Computed values

Compound	System	Functional	Formation energy [eV per atom]
MoReSe4	sheet	PET-OMat-S (machine-learned potential)	-0.44